First-principles data

Calculations on Ra3Sr3S5O (#8) with LDA (remark: doubtful: it includes the strain energy of another functional's geometry) yield an energy of mixing from RaSrS2 and RaSrO2 in the R-3m structure of 58.69 meV/atom.